Calculated properties

PBEsol predicts that Be-doped rock-salt MgO (1 Be replacing Mg in 16 formula units) (space group R3m, zero stress, pseudocubic axes with a ≤ b ≤ c) (remark: the same calculation in PBEsol on the r2SCAN+rVV10 structure missed its lab check) has an a-axis high-frequency permittivity ε_∞ of 3.20, an ε_∞ (E ∥ b) of 3.20 and a high-frequency relative permittivity parallel to the c axis of 3.20.
HSE06-D3(BJ)//r2SCAN+rVV10 predicts that the reaction Ru(tmm)(CO)3 → Ru(tmm)(CO)2* + CO (Ru(tmm)(CO)3 = tricarbonyl(trimethylenemethane)ruthenium) at a full inhibitor layer of HCOOH (bound by HCOOH + NH2* → CHO2* + NH3; 4.3 per nm²) on NH2/NH-terminated amorphous Si3N4 (4.3 NH2/nm², 4.3 NH/nm²) (1.16 nm² periodic slab model) (remark: not checked against measurements; its edge-sharing tetrahedra may be unusually reactive; one patch of a glass that a learned potential made; the slab has a lower form) has a ΔE_r for forming the adsorbed products from the non-interacting reactants of 0.49 eV and a ΔE, separated reactants → separated products of 0.82 eV.
PBE0-D3(BJ)//ωB97X-D3(BJ) gives gaseous WFCl2 (name: dichlorofluorotungsten) (remark: not checked against measurements; a ground state's spin is unsure) an adiabatic ionization potential of 8.28 eV, an adiabatic electron affinity (EA_a) of 1.46 eV and an anion VDE of 2.44 eV.
PBE0-D3(BJ)//ωB97X-D3(BJ) gives the gas-phase ion-pair formation e⁻ + WCl5(PMe3) → WCl5⁻ + PMe3⁺ + e⁻ (remark: not checked against measurements) a minimum energy thermochemically required for the reaction at 0 K of 5.92 eV.
r2SCAN + Landauer transport gives Si at the Σ3 (112)[1-10] symmetric tilt grain boundary in fcc Ir (substituting for Ir, 1.38 solute atoms per nm²) (remark: this method missed its lab check on pure metals' clean boundaries; may not be converged) a solute-induced increase in specific grain boundary resistance of 0.068 fΩ m², an area-normalized resistance of 0.643 fΩ m², an electron reflection coefficient R (mean) of 56.2 % and a conductance per area from the Landauer formula of 0.8736 ×10¹⁵ S/m².
HSE06 ΔSCF on r2SCAN geometries gives the B-P pair (B_{Ge}–P_{Ge}) in zinc-blende Si0.5Ge0.5 (F-43m) (an ordered alloy, charge 0, atom: B with 4 Si at 2.08 to 2.11 Å, part of the defect) (remark: such values missed their lab check, which had only other elements; one k-point can split like atoms by about 0.3 eV) a ΔE_B(B 1s) relative to B_Ge (q = -1) of 0.35 eV.
PBEsol ΔSCF on HSE06 geometries predicts that a Zn atom (bonded to 5 O at 1.97 to 2.28 Å; 6.8 Å into the amorphous InGaZnO4 from the interface) in a stack of amorphous Al2O3/amorphous InGaZnO4 heterostructure (remark: atoms' shifts narrowly missed their lab check; one small model of the interface) has a Zn 2p binding energy shift relative to the average inside the amorphous InGaZnO4 of -0.39 eV, a Zn 2p binding energy shift without final-state screening, measured from the average line inside the amorphous InGaZnO4 of -0.41 eV and a ΔBE(Zn 2p) from final-state screening (vs. a-InGaZnO4 interior average) of 0.02 eV.
harmonic transition-state theory on rev-vdW-DF2 gives CH3N(CH2)NH2* + O* → CH3N(CH)NH2* + OH* on Ru(0001) (remark: this method missed its lab check on barriers) a log10 of the forward rate constant in site⁻¹ s⁻¹ at 200 °C and unit coverages of -1.7, a log10 of the forward rate constant in site⁻¹ s⁻¹ at 300 °C and unit coverages of 0.9, a log10 of the forward rate constant in site⁻¹ s⁻¹ at 400 °C and unit coverages of 2.8 and a log₁₀(k_−1/s⁻¹), reverse step, per site with θ = 1 for each reacting adsorbate, T = 300 °C of 5.0.
r2SCAN+rVV10 predicts that P42/nmc Hf0.5Zr0.5O2 containing 6.25 cation% Al, 3.12 cation% Ge and compensating vacancies on 1.56% of O sites (zero pressure, one Zr15Hf14Al2GeO63 SQS) (remark: the tetragonal cell is distorted, and is tetragonal only on average) has a mean BEC of Al of 3.13 e, a mean BEC of Hf of 5.20 e, a mean BEC of Zr of 5.29 e, a mean BEC of Ge of 4.14 e and a mean BEC of O of -2.58 e.
r²SCAN predicts that near-interface Si dangling bond (back bonds: 2 Si, 1 O) in a Hf0.5Zr0.5O2/SiO2/Si(001) stack (interface 4 (lower Si(001) face in contact with SiO2), 0.5 Å into the Si) (remark: one site in one model; shallow levels aren't counted) has a stable charge state throughout the Si band gap of 0.00 e.
r²SCAN gives interstitial I in TiN (Fm-3m) (most stable site, I takes a site of N and pushes that atom out, I next to 6 Ti and 13 N, host N displaced off the lattice sites) an I Bader charge of -0.55 e and an iodine atomic volume V from Bader partitioning of 20.0 Å³.
PBEsol on r2SCAN+rVV10 geometries predicts that an isolated slab of 6 cation layers cleaved from bulk rutile TiO2 (P42/mnm) along the (100) plane (2 added O per 54 Å² on each face, bound as peroxide, 2×2 supercell) (remark: not checked against measurements) has a surface energy (mean of both faces, relative to the crystal and free O2 at 0 K) of 0.95 J m⁻², a surface peroxide formation energy E_f per extra O atom (bare slab reference, O2 reservoir, negative if favorable) of 0.229 eV and a magnitude of the vacuum-level step across the film of 0.02 eV.
RPBE on rescaled PBEsol geometries predicts that the nickel disilicide (553) surface (fluorite structure, unreconstructed, terrace ending in a whole Si-Ni-Si layer, vicinal to (111), second lowest-energy edge termination in PBEsol at midway chemical potentials, whose least coordinated atom is Ni with 4 neighbours, with 1 fewer Si atom per period than the crystal and its terraces would have) (remark: not checked against measurements) has a work function φ of 4.53 eV.
ωB97M-V//ωB97X-D3(BJ) predicts that gaseous WH5⁻ (triplet, anion of: tungsten pentahydride) (remark: the singlet is spin-contaminated, so the true gap is probably about twice this) has a singlet energy relative to the triplet (without ZPE) of 0.31 eV.
B2GP-PLYP-D3(BJ)//ωB97X-D3(BJ) gives gas-phase Pt(C2H4)(CO)2⁺ production via e⁻ + Pt(C2H4)(CO)3 → Pt(C2H4)(CO)2⁺ + CO + 2e⁻ (remark: not checked against measurements) a minimum energy thermochemically required for the reaction at 0 K of 8.84 eV.
CCSD(T)//ωB97X-D3(BJ) gives gaseous OsH (name: osmium monohydride) (remark: not checked against measurements; a ground state's spin is unsure; spin-contaminated) an adiabatic electron affinity (EA_a) of 0.97 eV and an anion VDE of 0.97 eV.